{"compound": "ScAu2Sb", "space_group": "P4/mmm", "method": "r2SCAN", "field gradient Vzz (Au) [×10²¹ V/m²]": -6.53, "field gradient's asymmetry (Au)": 0.59}
{"compound": "tetragonal SrZrO3", "space_group": "I4/mcm", "system": "Nb on Zr's site", "method": "r2SCAN with HSE06 band edges", "remark": "The perfect crystal gains by a distortion that a defect or a carrier set off in another calculation, so it is probably unstable at 0 K, and these numbers are for the undistorted form", "zero phonon line (hole capture at charge 0) [eV]": 4.48, "relaxation energy (hole capture at charge 0) [eV]": 0.96, "mean phonon energy (hole capture at charge 0) [meV]": 85, "lower bound on the Huang Rhys factor (hole capture at charge 0)": 11.2, "classical barrier to nonradiative capture (hole capture at charge 0) [eV]": 3.25, "emission peak if radiative (hole capture at charge 0) [eV]": 3.53}
{"compound": "Co5Ni", "space_group": "P-62m", "method": "r2SCAN + spin-orbit coupling", "magnetic anisotropy constant [MJ/m³]": -0.47, "magnetic anisotropy energy [meV per magnetic atom]": -0.031}
{"compound": "NiAs2O", "space_group": "C2/m", "method": "r2SCAN", "volume [Å³/atom]": 16.8}
{"compound": "film of tetragonal TeO2 (101) on half-Heusler ThNiSn (100)", "method": "r2SCAN+rVV10", "interface dipole [eV]": 0.19}
{"compound": "Ti3Ni2Au", "space_group": "P-3m1", "method": "r2SCAN", "quadrupole coupling size (Au) [MHz]": 42.7, "highest NQR line (Au) [MHz]": 21.4}
{"compound": "ScIrSi2", "space_group": "Pnma", "method": "r2SCAN", "field gradient Vzz (Ir) [×10²¹ V/m²]": -13.5, "field gradient's asymmetry (Ir)": 0.43}
{"compound": "Mg3CrI8", "space_group": "C2/m", "method": "r2SCAN + spin-orbit coupling", "magnetic anisotropy constant [MJ/m³]": 0.051, "magnetic anisotropy energy [meV per magnetic atom]": 0.13}
{"compound": "Mg3PtGa3Si2", "space_group": "P-62m", "method": "r2SCAN", "field gradient Vzz (Pt) [×10²¹ V/m²]": 12.5, "field gradient's asymmetry (Pt)": 0.00}
{"compound": "vanadium oxyphosphate", "space_group": "P4/n", "system": "neodymium atom occupying a vanadium lattice site, Δμ at the growth limit of lowest defect ΔHf", "method": "r2SCAN+rVV10 with HSE06 band edges", "formation energy with Fermi level at valence band top (charge +2) [eV]": 3.57, "formation energy with Fermi level at valence band top (charge +1) [eV]": 5.07, "formation energy with Fermi level at valence band top (charge -1) [eV]": 7.79, "formation energy with Fermi level at valence band top (charge -2) [eV]": 9.53}
{"compound": "VMnRu2", "space_group": "P4/mmm", "method": "r2SCAN + spin-orbit coupling", "orbital moments (spins along c, Mn) [μB]": 0.016, "orbital moments (spins along [110], Mn) [μB]": 0.023}
{"compound": "AuAl5S8", "space_group": "F-43m", "method": "r2SCAN", "hole polaron mass [m_e]": 1.6}
{"compound": "SrYCuTe2S", "space_group": "Cmcm", "method": "GW (G₀W₀@r2SCAN)", "theoretical least direct gap [eV]": 2.10, "theoretical band gap with spin-orbit coupling [eV]": 1.50, "theoretical least direct gap with spin-orbit coupling [eV]": 1.98}
{"compound": "Ca4PtAg3", "space_group": "P4/mmm", "method": "r2SCAN", "field gradient Vzz (Pt) [×10²¹ V/m²]": -4.90, "field gradient's asymmetry (Pt)": 0.00}
{"compound": "CdBeSe2", "space_group": "Cm", "method": "r2SCAN", "rms displacement at 298 K (Se, a) [Å]": 0.098, "rms displacement at 298 K (Se, b) [Å]": 0.101, "rms displacement at 298 K (Se, c) [Å]": 0.094}
{"compound": "Ca2Pt2Au", "space_group": "Immm", "system": "gold-197 Mössbauer spectra", "method": "r2SCAN", "quadrupole splitting (Au) [mm/s]": 3.64, "field gradient Vzz (Au) [×10²¹ V/m²]": 32.4, "field gradient's asymmetry (Au)": 0.62}
{"compound": "AgMnO2", "space_group": "Cmcm", "method": "r2SCAN", "Curie Weiss temperature [K]": -204}
{"compound": "Mn2Pd6B", "space_group": "P4/mmm", "method": "r2SCAN + spin-orbit coupling", "orbital moments (spins along c, Mn) [μB]": 0.012, "orbital moments (spins along a, Mn) [μB]": 0.012}
{"compound": "UAuSi", "space_group": "P-6m2", "method": "r2SCAN", "permittivity at 633 nm (ε1)": 4.4}
{"compound": "Y3Mn2C6", "space_group": "P6_3/m", "method": "r2SCAN + spin-orbit coupling", "orbital moments (spins along c, Y) [μB]": -0.005, "orbital moments (spins along a, Y) [μB]": -0.004}
{"compound": "NaIrCl4", "space_group": "C2/m", "method": "r2SCAN+rVV10", "quadrupole coupling size (Ir) [MHz]": 438, "highest NQR line (Ir) [MHz]": 221}
{"compound": "Y3Au2Ga7", "space_group": "Cmmm", "method": "r2SCAN", "field gradient Vzz (Au) [×10²¹ V/m²]": -5.09, "field gradient's asymmetry (Au)": 0.69, "quadrupole coupling size (Au) [MHz]": 67.3, "highest NQR line (Au) [MHz]": 36.2}
{"compound": "V6MnAl", "space_group": "Amm2", "method": "r2SCAN + spin-orbit coupling", "orbital moments (spins along b, Mn) [μB]": 0.004, "orbital moments (spins along c, Mn) [μB]": 0.006}
{"compound": "zircon-type lutetium orthovanadate", "system": "geometry optimized with r2SCAN", "method": "G₀W₀@r2SCAN, plus r2SCAN's shift by spin-orbit coupling", "theoretical band gap [eV]": 4.90, "measured": "band gap = 3.8 eV (single crystal)"}
{"compound": "lutetium tritelluride", "space_group": "Cmcm", "system": "conduction electrons", "method": "r2SCAN + spin-orbit coupling", "remark": "The undoped crystal's own electrons and holes change the coefficient by 10 μV/K or more up to 10²¹ per cm³ at 300 K, up to 10²¹ at 600 K and up to 10²¹ at 900 K, and the second set's often at heavier doping and lower temperature too. Those values hang on the overlap, and on giving electrons and holes the same relaxation time. r2SCAN can close a real gap", "Seebeck coefficient at 300 K (doping 1e+20 per cm³) [μV/K]": -3}
{"compound": "La3IrAl3Ge2", "space_group": "P-62m", "system": "iridium-193 Mössbauer spectra", "method": "r2SCAN", "quadrupole splitting (Ir) [mm/s]": 0.13, "field gradient Vzz (Ir) [×10²¹ V/m²]": 0.83, "field gradient's asymmetry (Ir)": 0.00}
{"compound": "Cs2AgBr7", "space_group": "I4/mmm", "method": "r2SCAN+rVV10 shifted to the HSE06 gap", "refractive index at 589 nm": 1.59}
{"compound": "BaTiO3", "space_group": "C2221", "system": "Cl on O's site, site 4b at 0 0.52 0.25, in the growth that favours it most", "method": "r2SCAN with HSE06 band edges", "remark": "further charges may be stable", "formation energy with Fermi level in mid gap [eV]": 0.04}
{"compound": "Ba3Lu2O6", "space_group": "I4/mmm", "system": "hole carriers", "method": "HSE06 + spin-orbit coupling", "Seebeck coefficient at 600 K (doping 1e+18 per cm³) [μV/K]": 791, "Seebeck coefficient at 600 K (doping 1e+19 per cm³) [μV/K]": 593, "Seebeck coefficient at 600 K (doping 1e+20 per cm³) [μV/K]": 397, "Seebeck coefficient at 600 K (doping 1e+21 per cm³) [μV/K]": 219}
{"compound": "Zr2MnIr", "space_group": "P4/mmm", "method": "r2SCAN", "quadrupole coupling size (Mn) [MHz]": 1.52, "highest NQR line (Mn) [MHz]": 0.455, "field gradient Vzz (Ir) [×10²¹ V/m²]": 11.9, "field gradient's asymmetry (Ir)": 0.00, "quadrupole coupling size (Ir) [MHz]": 234, "highest NQR line (Ir) [MHz]": 117}
{"compound": "HgZn(SeCN)4", "space_group": "I-4", "method": "r2SCAN", "field gradient Vzz (C) [×10²¹ V/m²]": -3.83}
{"compound": "ZnIrCl6", "space_group": "C2", "method": "r2SCAN+rVV10", "sizes of spin moments (with spin-orbit coupling, Ir) [μB]": 0.14, "net spin moment (with spin-orbit coupling) [μB per formula unit]": 0.27}